{"compound": "Be₁₃Sb", "space_group": "Fm3̄c, #226", "method": "r2SCAN meta-GGA", "total magnetic moment per atom [μ_B/atom]": 0.00}
{"compound": "Rb₂GaAlF₆", "space_group": "Fm3̄m, #225", "method": "r²SCAN+rVV10", "total magnetic moment per atom [μ_B/atom]": 0.00}
{"compound": "BaSr(O2)2", "space_group": "C2/m", "method": "r2SCAN meta-GGA", "total magnetic moment per atom [μ_B/atom]": 0.00}
{"compound": "KTl₆MoP₈O₁₆F₁₆", "space_group": "C2/m, #12", "method": "r²SCAN+rVV10", "remark": "the magnetic order is undecided", "total magnetic moment per atom [μ_B/atom]": 0.10}
{"compound": "Th3As4", "space_group": "Pnma", "method": "r²SCAN+rVV10", "total magnetic moment per atom [μ_B/atom]": 0.00}
{"compound": "Zn₁₆(O₂)₂(OH)₁₅F₁₃", "space_group": "P1, #1", "method": "r2SCAN meta-GGA", "total magnetic moment per atom [μ_B/atom]": 0.00}
{"compound": "K₇AgV₈Te₈O₄₈", "space_group": "P3̄, #147", "method": "r2SCAN meta-GGA", "total magnetic moment per atom [μ_B/atom]": 0.00}
{"compound": "GdPaO₄", "space_group": "P4/mmm, #123", "method": "r2SCAN meta-GGA", "total magnetic moment per atom [μ_B/atom]": 0.00}
{"compound": "Zr₄TaMoC₂N₂", "space_group": "Pmma, #51", "method": "r2SCAN meta-GGA", "total magnetic moment per atom [μ_B/atom]": 0.00}
{"compound": "DyUO₄", "space_group": "Fd3̄m, #227", "method": "r2SCAN meta-GGA", "remark": "4f moments left out", "total magnetic moment per atom [μ_B/atom]": 0.17}
{"compound": "Ta₃VP₄", "space_group": "P6₃/mmc, #194", "method": "r2SCAN meta-GGA", "total magnetic moment per atom [μ_B/atom]": 0.00}
{"compound": "ScZr3C3N", "space_group": "P4/mmm", "method": "r2SCAN meta-GGA", "total magnetic moment per atom [μ_B/atom]": 0.00}
{"compound": "Al₂VO₄", "space_group": "Pnma, #62", "method": "r²SCAN+U", "total magnetic moment per atom [μ_B/atom]": 0.00}
{"compound": "LiCaAlN₂", "space_group": "Pmc2₁, #26", "method": "r2SCAN meta-GGA", "total magnetic moment per atom [μ_B/atom]": 0.00}
{"compound": "Au₂Rh₂O₇", "space_group": "Fd3̄m, #227", "method": "r2SCAN meta-GGA", "remark": "the magnetic order is undecided", "total magnetic moment per atom [μ_B/atom]": 0.00}
{"compound": "Zr₃₆Au₁₆SiC₁₈P", "space_group": "Pm, #6", "method": "r2SCAN meta-GGA", "total magnetic moment per atom [μ_B/atom]": 0.00}